Task: estimate the HSE06 on r²SCAN geometries result for R3m InGaZnO4 with 25% of the In atoms replaced by Pb (3.1×10²¹ cm⁻³) (crystal with Ga and Zn in separate layers, periodic array of neutral dopants, at the undoped r2SCAN lattice, no spin-orbit coupling) (remark: not checked against measurements; unreliable, as the coarse k-mesh may polarize the carriers falsely; its carriers are neither clearly free nor bound).
Answer: exchange splitting of the valence band maximum (minority minus majority spin) 0.026 eV